Simulation summary

| Crystal | Case | Theory | Remark | Result |
|---|---|---|---|---|
| a-InGaZnO4 | O atom (bonded to 2 In and 2 Zn; to 2 In and 1 Zn without the defect; 3.94 Å from the defect) at an O vacancy (charge +2; the missing O was bonded to 1 In, 1 Ga and 1 Zn; nearest metals Zn at 2.0 Å, Ga at 2.3 Å, In at 2.5 Å, Ga at 3.1 Å and Ga at 3.3 Å) | LAK on r²SCAN geometries | such values missed their lab check; a learned potential made the glass | ¹⁷O C_Q -2.04 MHz |
| amorphous indium gallium zinc oxide with an atomic ratio of In:Ga:Zn = 2:1:1 | O atom (bonded to 2 In and 2 Ga at 1.88 to 2.47 Å), defect-free, quenched sample 3 | LAK on r²SCAN geometries | such values missed their lab check; a learned potential made the glass | ¹⁷O C_Q -2.48 MHz |
| amorphous indium gallium zinc oxide with an atomic ratio of In:Ga:Zn = 1:3:6 | O atom (neighbours Ga at 1.79 Å (which has 4 O), Zn at 1.93 Å (4 O), Zn at 1.99 Å (4 O); 3.57 Å from the defect) at an O vacancy holding one H (charge +1; as H on metal; the missing O was bonded to 1 In, 2 Ga and 1 Zn; nearest metals Ga at 1.8 Å, Zn at 1.9 Å, In at 2.6 Å, Ga at 2.9 Å and Ga at 3.3 Å) | HSE06 on r²SCAN geometries | such values missed their lab check; a learned potential made the glass; includes a lasting rearrangement of the glass | ¹⁷O C_Q 5.38 MHz; quadrupole asymmetry parameter η 0.65 |
| a-In2O3 | O atom (neighbours In at 2.13 Å (which has 5 O), In at 2.24 Å (5 O), In at 2.29 Å (5 O), In at 2.52 Å (6 O); 2.71 Å from the defect) at an O vacancy (charge +2; the missing O was bonded to 3 In; nearest metals In at 2.2 Å, In at 2.4 Å, In at 2.6 Å, In at 3.2 Å and In at 3.6 Å) | r2SCAN | such values missed their lab check; a learned potential made the glass | ¹⁷O C_Q -3.41 MHz; quadrupole asymmetry parameter η 0.83 |
| amorphous In-Ga-Zn oxide (In:Ga:Zn = 2:3:1) | O atom (bonded to 2 In, 1 Ga and 1 Zn; 3.27 Å from the defect) at an O vacancy (charge 0; the missing O was bonded to 1 In, 1 Ga and 1 Zn; nearest metals Ga at 1.4 Å, Zn at 2.0 Å, In at 2.0 Å, In at 3.3 Å and Zn at 3.4 Å) | HSE06 on r²SCAN geometries | such values missed their lab check; a learned potential made the glass | ¹⁷O C_Q -3.35 MHz |
| amorphous oxide of Ga and Zn in the atomic ratio 1:5 | O atom (bonded to 1 Ga and 2 Zn at 1.85 to 1.93 Å), defect-free, quenched sample 2 | r²SCAN with semicore states | such values missed their lab check; a learned potential made the glass | ¹⁷O C_Q 3.53 MHz |
| amorphous indium gallium zinc oxide with an atomic ratio of In:Ga:Zn = 1:2:1 | O atom (bonded to 3 Ga; to 2 Ga and 1 Zn without the defect; 2.36 Å from the defect) at interstitial H (charge -1; as a hydroxyl; nearest metals Ga at 2.3 Å, In at 2.4 Å, Ga at 2.6 Å, Zn at 2.6 Å and In at 2.6 Å) | HSE06 on r²SCAN geometries | such values missed their lab check; a learned potential made the glass; metals trap two of the electrons, and in HSE06 such forms are almost never as stable as charge +1; includes a lasting rearrangement of the glass | ¹⁷O C_Q 4.11 MHz |
| amorphous In-Ga-Zn oxide (In:Ga:Zn = 5:1:6) | O atom (bonded to 1 In and 3 Zn; 2.58 Å from the defect) at interstitial H (charge -1; as a hydroxyl; nearest metals Zn at 2.4 Å, In at 2.6 Å, In at 2.8 Å, In at 2.9 Å and In at 3.1 Å) | r2SCAN | such values missed their lab check; a learned potential made the glass; metals trap two of the electrons, and in HSE06 such forms are almost never as stable as charge +1; includes a lasting rearrangement of the glass | ¹⁷O C_Q 2.82 MHz; quadrupole asymmetry parameter η 0.12 |
| amorphous indium gallium zinc oxide with an atomic ratio of In:Ga:Zn = 10:1:1 | O atom (bonded to 4 In; 2.65 Å from the defect) at an O vacancy holding one H (charge +1; as H on metal; the missing O was bonded to 3 In; nearest metals In at 1.9 Å, In at 2.2 Å, In at 2.8 Å, In at 3.3 Å and In at 3.6 Å) | HSE06 on r²SCAN geometries | such values missed their lab check; a learned potential made the glass | ¹⁷O C_Q 2.50 MHz |
| amorphous oxide of In and Ga in the atomic ratio 3:1 | O atom (bonded to 4 In; 3.21 Å from the defect) at an O vacancy holding one H (charge +1; as H on metal; the missing O was bonded to 4 In; nearest metals In at 2.0 Å, In at 2.4 Å, In at 2.5 Å, In at 2.6 Å and In at 3.2 Å) | HSE06 on r²SCAN geometries | such values missed their lab check; a learned potential made the glass | ¹⁷O C_Q 3.79 MHz |
| amorphous oxide of In and Zn in the atomic ratio 1:3 | O atom (bonded to 2 In and 2 Zn; 3.40 Å from the defect) at an O vacancy (charge 0; the missing O was bonded to 1 In and 3 Zn; nearest metals Zn at 1.4 Å, Zn at 1.8 Å, In at 2.0 Å, Zn at 2.5 Å and Zn at 3.1 Å) | r2SCAN | such values missed their lab check; a learned potential made the glass; the structure isn't a minimum in HSE06 | ¹⁷O C_Q -1.83 MHz; quadrupole asymmetry parameter η 0.89 |
| amorphous In-Ga-Zn oxide (In:Ga:Zn = 4:1:1) | O atom (bonded to 4 In; 2.59 Å from the defect) at an O vacancy holding one H (charge +1; as H on metal; the missing O was bonded to 3 In and 1 Ga; nearest metals In at 2.2 Å, In at 2.2 Å, In at 2.3 Å, Ga at 2.4 Å and In at 3.1 Å) | r2SCAN | such values missed their lab check; a learned potential made the glass; the sign means little, as η is near 1 | ¹⁷O C_Q 2.92 MHz; quadrupole asymmetry parameter η 0.92 |
| amorphous indium gallium zinc oxide with an atomic ratio of In:Ga:Zn = 3:1:2 | O atom (bonded to 3 In at 2.10 to 2.24 Å), defect-free, quenched sample 1 | r²SCAN with semicore states | such values missed their lab check; a learned potential made the glass | ¹⁷O C_Q 4.74 MHz |
| amorphous In-Ga-Zn oxide (In:Ga:Zn = 3:1:1) | O atom (bonded to 4 In; 2.57 Å from the defect) at an O vacancy (charge 0; the missing O was bonded to 4 In; nearest metals In at 1.9 Å, In at 2.0 Å, In at 2.6 Å, In at 2.6 Å and In at 3.6 Å) | LAK on r²SCAN geometries | such values missed their lab check; a learned potential made the glass | ¹⁷O C_Q -1.34 MHz |
| amorphous oxide of In and Ga in the atomic ratio 1:5 | O atom (bonded to 1 In and 2 Ga at 1.84 to 2.19 Å), defect-free, quenched sample 1 | r2SCAN | such values missed their lab check; a learned potential made the glass | ¹⁷O C_Q 4.83 MHz; quadrupole asymmetry parameter η 0.85 |
| amorphous oxide of Ga and Zn in the atomic ratio 1:2 | O atom (bonded to 1 Ga and 3 Zn; 3.08 Å from the defect) at interstitial H (charge -1; as H on metal; nearest metals Zn at 1.6 Å, Zn at 1.8 Å, Zn at 2.8 Å, Zn at 3.2 Å and Ga at 3.3 Å) | r2SCAN | such values missed their lab check; a learned potential made the glass; usually not the lowest form at this charge; includes a lasting rearrangement of the glass | ¹⁷O C_Q -3.14 MHz; quadrupole asymmetry parameter η 0.52 |